DFT results

We ran HSE06 on r²SCAN geometries on an In atom (with a share of the trapped electrons; neighbours O at 2.13, 2.16, 2.20 and 2.32 Å; nearest metal Ga at 3.11 Å; 1.41 Å from the defect) at an O vacancy (charge 0; the missing O was bonded to 3 In and 1 Zn; nearest metals In at 1.4 Å, In at 2.0 Å, In at 2.7 Å, Zn at 2.7 Å and Ga at 3.1 Å) in amorphous InGaZnO4 (cooled at 3 K/ps) (remark: such values missed their lab check, which had only other elements; a learned potential made the glass; it may ionize in a larger cell) and found that its quadrupole coupling C_Q of ¹¹⁵In is 187 MHz and its field-gradient asymmetry η is 0.63.